Q: What does r2SCAN + T-matrix and Boltzmann transport give for Fe at an interstitial site (Fe_i) in 4H-SiC (4H polytype, neutral, 2 unpaired electrons, averaged over directions) (remark: this method missed its lab check; leaves out scattering by the defect's spin or reorientation; rough, as an atom is too loosely held to be harmonic)?
A: The lattice thermal conductivity κL (300 K, 1e17 defects/cm³) is 425 W m-1 K-1, the lattice thermal conductivity (LTC) with 1 × 10^18 defects/cm^3 at T = 300 K is 401 W m-1 K-1, the phononic thermal conductivity at 300 K with 1 × 10¹⁹ defects per cubic centimetre is 299 W m-1 K-1 and the lattice thermal conductivity κL (300 K, 1e20 defects/cm³) is 147 W m-1 K-1.

Task: estimate the HSE06 (partly with r2SCAN force constants) + T-matrix and Boltzmann transport result for N at an interstitial site (N_i) in cubic BAs (charge +1, no free-carrier scattering, 1e20 defects/cm³) (remark: the same calculation in r2SCAN missed its lab check on dopants that give free carriers; from a small supercell, whose images affect the defect strongly; rough, as an atom is too loosely held to be harmonic).
Answer: lattice thermal conductivity at 300 K with defect scattering from force-constant changes only (defect mass neglected) 158 W m-1 K-1

Task: estimate the r2SCAN + T-matrix and Boltzmann transport result for a B atom occupying a Be lattice site (BBe) in wurtzite BeO (space group P63mc) (charge -1, B relaxed off the site, no free-carrier scattering, 1e20 defects/cm³, averaged over directions) (remark: this method missed its lab check on dopants that give free carriers).
Answer: lattice thermal conductivity at 300 K with defect scattering from the mass difference only 350 W m-1 K-1

Task: estimate the r2SCAN + T-matrix and Boltzmann transport result for a Mg atom occupying an Al lattice site (MgAl) in zinc-blende AlP (space group F-43m) (charge -1, no free-carrier scattering) (remark: this method missed its lab check on dopants that give free carriers; the defect's scattering is probably a little low).
Answer: lattice thermal conductivity κL (300 K, 1e17 defects/cm³) 106 W m-1 K-1, lattice thermal conductivity (LTC) with 1 × 10^18 defects/cm^3 at T = 300 K 105 W m-1 K-1, phononic thermal conductivity at 300 K with 1 × 10¹⁹ defects per cubic centimetre 100 W m-1 K-1, lattice thermal conductivity κL (300 K, 1e20 defects/cm³) 75.5 W m-1 K-1 and phononic thermal conductivity at 300 K with 1 × 10²¹ defects per cubic centimetre 36.8 W m-1 K-1

Q: What does r2SCAN + T-matrix and Boltzmann transport give for Gd on C's site in C (space group Fd-3m) (charge -1, no free-carrier scattering) (remark: this method missed its lab check on dopants that give free carriers)?
A: The lattice thermal conductivity κL (300 K, 1e17 defects/cm³) is 2270 W m-1 K-1, the lattice thermal conductivity (LTC) with 1 × 10^18 defects/cm^3 at T = 300 K is 2050 W m-1 K-1, the phononic thermal conductivity at 300 K with 1 × 10¹⁹ defects per cubic centimetre is 1300 W m-1 K-1, the lattice thermal conductivity κL (300 K, 1e20 defects/cm³) is 349 W m-1 K-1 and the phononic thermal conductivity at 300 K with 1 × 10²¹ defects per cubic centimetre is 61.4 W m-1 K-1.

Q: What does PBEsol (partly with r2SCAN force constants) + T-matrix and Boltzmann transport give for a C atom occupying a B lattice site (CB) in cubic BP (neutral, 1 unpaired electron, 1e20 defects/cm³) (remark: the same calculation in r2SCAN missed its lab check; leaves out scattering by the defect's spin or reorientation; from a small supercell, whose images affect the defect strongly; sensitive to a small gap between the defect's levels)?
A: The lattice thermal conductivity at 300 K with a boundary scattering length of 20 nm is 32.5 W m-1 K-1, the lattice thermal conductivity at 300 K with a boundary scattering length of 100 nm is 97.5 W m-1 K-1 and the lattice thermal conductivity at 300 K with a boundary scattering length of 1000 nm is 249 W m-1 K-1.

Task: estimate the r2SCAN + T-matrix and Boltzmann transport result for a vacancy on O's site in beta-Ga2O3 (space group C2/m) (threefold (two tetrahedral Ga neighbors) O site, neutral, 1e20 defects/cm³, axes b < c < a) (remark: this method missed its lab check; a lower structure may have been missed; this charge state may not be the stable one).
Answer: κL along a at 300 K 12.8 W m-1 K-1, b-axis lattice thermal conductivity κ_lat at 300 K 20.8 W m-1 K-1 and lattice contribution to the thermal conductivity normal to both the a and b axes at 300 K 16.6 W m-1 K-1

Task: estimate the r2SCAN + T-matrix and Boltzmann transport result for H at an interstitial site (H_i) in β-Si3N4 (space group P63/m) (charge +1, no free-carrier scattering, averaged over directions) (remark: this method missed its lab check on dopants that give free carriers; the defect's scattering is probably a little low; this method makes the pure crystal's conductivity far too high).
Answer: lattice thermal conductivity κL (300 K, 1e17 defects/cm³) 205 W m-1 K-1, lattice thermal conductivity (LTC) with 1 × 10^18 defects/cm^3 at T = 300 K 205 W m-1 K-1, phononic thermal conductivity at 300 K with 1 × 10¹⁹ defects per cubic centimetre 201 W m-1 K-1, lattice thermal conductivity κL (300 K, 1e20 defects/cm³) 177 W m-1 K-1 and phononic thermal conductivity at 300 K with 1 × 10²¹ defects per cubic centimetre 109 W m-1 K-1

Task: estimate the PBEsol (partly with r2SCAN force constants) + T-matrix and Boltzmann transport result for a Li atom occupying a Hf lattice site (LiHf) in monoclinic HfO2 (charge -3, no free-carrier scattering, averaged over directions) (remark: the same calculation in r2SCAN missed its lab check on dopants that give free carriers; the defect's scattering is probably a little low; the host's anharmonic force constants fit less well than usual; rough, as an atom is too loosely held to be harmonic).
Answer: lattice thermal conductivity κL (300 K, 1e17 defects/cm³) 13.1 W m-1 K-1, lattice thermal conductivity (LTC) with 1 × 10^18 defects/cm^3 at T = 300 K 13.1 W m-1 K-1, phononic thermal conductivity at 300 K with 1 × 10¹⁹ defects per cubic centimetre 12.5 W m-1 K-1, lattice thermal conductivity κL (300 K, 1e20 defects/cm³) 9.26 W m-1 K-1 and phononic thermal conductivity at 300 K with 1 × 10²¹ defects per cubic centimetre 4.18 W m-1 K-1

Task: estimate the r2SCAN + T-matrix and Boltzmann transport result for a B atom occupying a N lattice site (BN) in w-AlN (charge +4, B relaxed off the site, like an interstitial beside a vacancy, no free-carrier scattering, averaged over directions) (remark: this method missed its lab check on dopants that give free carriers; the defect's scattering is probably a little low).
Answer: lattice thermal conductivity κL (300 K, 1e17 defects/cm³) 343 W m-1 K-1, lattice thermal conductivity (LTC) with 1 × 10^18 defects/cm^3 at T = 300 K 329 W m-1 K-1, phononic thermal conductivity at 300 K with 1 × 10¹⁹ defects per cubic centimetre 250 W m-1 K-1, lattice thermal conductivity κL (300 K, 1e20 defects/cm³) 111 W m-1 K-1 and phononic thermal conductivity at 300 K with 1 × 10²¹ defects per cubic centimetre 36.1 W m-1 K-1

Q: What does PBEsol (partly with r2SCAN force constants) + T-matrix and Boltzmann transport give for Br on O's site in alpha-Al2O3 (space group R-3c) (charge +1, no free-carrier scattering, 1e20 defects/cm³, averaged over directions) (remark: the same calculation in r2SCAN missed its lab check on dopants that give free carriers; the defect's scattering is probably a little low)?
A: The lattice thermal conductivity at 300 K with a boundary scattering length of 20 nm is 10.2 W m-1 K-1, the lattice thermal conductivity at 300 K with a boundary scattering length of 100 nm is 15.6 W m-1 K-1 and the lattice thermal conductivity at 300 K with a boundary scattering length of 1000 nm is 22.3 W m-1 K-1.

Task: estimate the PBEsol (partly with r2SCAN force constants) + T-matrix and Boltzmann transport result for Ge on Sb's site in zinc-blende GaSb (space group F-43m) (charge -1, no free-carrier scattering, 1e20 defects/cm³) (remark: the same calculation in r2SCAN missed its lab check on dopants that give free carriers; the host's gap nearly or wholly closes in this functional).
Answer: lattice thermal conductivity at 300 K with defect scattering from the mass difference only 26.9 W m-1 K-1